Cl diffusion along the Σ5 (001) twist grain boundary in fcc Cu by RPBE (remark: the same calculation in r2SCAN missed its lab check; may depend on the cell's width) => migration barrier of the Cl interstitial or interstitialcy (along [310]) 0.42 eV, migration barrier of the Cl interstitial or interstitialcy (along [-130]) 0.42 eV
diffusion of Cl atoms along the Σ5 (310) symmetric tilt grain boundary ([001] tilt axis) in bcc W by DFT-PBEsol (remark: the same calculation in r2SCAN missed its lab check) => migration barrier of the Cl interstitial or interstitialcy (along [001]) 1.00 eV, migration barrier of the Cl interstitial or interstitialcy (along [1-30]) 1.00 eV
Cl diffusion along the coincidence interface of Cu(111) with Al-terminated wurtzite AlN(0001), matched at 13:9 surface cells, rotated by 13.9°, AlN strained by -2.2% and -2.2% by RPBE (remark: the same calculation in r2SCAN missed its lab check; an idealized interface) => migration barrier of the Cl interstitial or interstitialcy (along [-101]) 0.61 eV, migration barrier of the Cl interstitial or interstitialcy (along [1-21]) 0.61 eV